Simulation summary

When the decomposition of adsorbed Rh(CH₂CHCH₂)₃ to adsorbed Rh(CH₂CHCH₂)₂ and CH₂CHCH₂ over the rhodium (211) surface with 2.2 preadsorbed CH₂CHCH₂ per square nanometer (1.78 nm² cell) is calculated with optB88-vdW//rev-vdW-DF2 (remark: the same calculation in rev-vdW-DF2 missed its lab check on clean surfaces' barriers; no saddle, as the path falls straight to the products), the energy of the proposed path's top above the adsorbed reactant is 0.03 eV and the energy of the proposed path's top relative to the gas-phase reactant is -2.00 eV. When Si₃H₈(ads) → SiH₃SiHSiH₃(ads) + H(ads) on iPr-dad-precovered (0.6 nm⁻²) Ni/Si-terminated NiSi(111) (1.54 nm² cell, iPr-dad: 1,4-diisopropyl-1,4-diazabutadiene) is calculated with RPBE//rev-vdW-DF2 (remark: an adsorbed state may be short-lived; getting through the layer probably has a higher barrier; no saddle, as the path falls straight to the products; the reactant is unbound in this method, so this means little), the energy of the proposed path's top above the adsorbed reactant is 0.18 eV. We ran RPBE//rev-vdW-DF2 on the reaction Cu(iPr-amd)* → Cu* + iPr-amd* on Al-terminated θ-CuAl2(001) precovered with 0.5 iPr-amd per nm² (1.83 nm² cell, iPr-amd: N,N'-diisopropylacetamidinate) (remark: the surface itself rearranges; the barrier may be far too high, as the top wasn't joined to the reactant; no saddle, as the path falls straight to the products) and found that its energy of the proposed path's top above the adsorbed reactant is 0.52 eV and its energy of the proposed path's top relative to the gas-phase reactant is -2.13 eV.